DFT results

Within rev-vdW-DF2//r2SCAN+rVV10, the reaction [C7H17NO2Si]H* + Hf(NMe2)4 → [C7H17NO2Si]Hf(NMe2)3* + HNMe2 (Hf(NMe2)4 = tetrakis(dimethylamido)hafnium) at a full inhibitor layer of (3-aminopropyl)triethoxysilane (bound by APTES + H* → SiC7H18NO2* + C2H6O; 1.7 per nm²), less one molecule per cell, on amorphous HfO2 with 6.7×10¹⁴ OH/cm² (1.19 nm² supercell) (remark: not checked against measurements; one patch of a glass that a learned potential made; the reference layer relaxed to a lower form) is found to have an E_TS − E(separated reactants) of 0.48 eV, an activation barrier relative to the adsorbed state of 1.68 eV, a reaction energy to the adsorbed products, relative to the separated reactants of -0.27 eV and a reaction energy from the separated reactants to the separated products of 0.15 eV.